Simulation summary

prereaction complex for the insertion W(CH3)6(g) + SiH2(g) → W(SiH2CH3)(CH3)5(g), multiplicity: singlet
functional: ωB97X-D3(BJ)
scissile W–C bond distance: 2.20 Å
Mayer bond index of the W-C bond that the reaction cleaves: 0.93
W-Si internuclear distance for the bond formed in going from reactants to products: 4.58 Å
tungsten-silicon bond order from Mayer analysis for the bond that the reaction forms: 0.05
Si-C internuclear distance for the bond formed in going from reactants to products: 2.51 Å
silicon-carbon bond order from Mayer analysis for the bond that the reaction forms: 0.29

gas-phase reaction W(CH3)5(OH) + H2O → W(CH3)4(OH)2 + CH4
functional: ωB97X-D3(BJ)
internuclear separation of the reacting W–C bond in the first reactant: 2.18 Å
Mayer bond order in reactant 1 of the W–C bond involved in the reaction: 1.03
Hirshfeld partial charge on the W atom of the first reactant: 0.67 e
reacting H-O bond distance in reactant 2: 0.96 Å
Mayer bond order of the reacting H-O bond in the second reactant: 1.00

vapor-phase conversion of W(CH3)3F3 and Al(CH3)3 into W(CH3)4F2 and Al(CH3)2F by exchange of ligands
functional: ωB97X-D3(BJ)
length of the newly formed W–C bond in the first product: 2.14 Å
W–C Mayer bond order in the first product (new bond): 1.07
net atomic charge of W in the first product by Hirshfeld partitioning: 0.74 e
length of the newly formed Al–F bond in the second product: 1.67 Å
MBO(Al–F) for the new bond in the second product: 1.06
partial atomic charge of aluminum in the second product (Hirshfeld method): 0.65 e